With PBEsol, we obtain for Nb3Ga2 (P4/mbm) (on the lattice of Zr3Ga2) an average nearest-neighbor distance ⟨dNN⟩ of 2.718 angstrom and an average first-shell bond length around the Nb site of 2.978 angstrom.